Calculated properties

[DFT (PBE)] ordered Al0.75Ga0.25Te0.5Se0.25S0.25, 2D form (remark: doubtful: it includes the strain energy of another functional's geometry): mixing enthalpy ΔH_mix with respect to Ga4Te2SeS and Al4Te2SeS in the same 2D structure = -8.271 meV atom⁻¹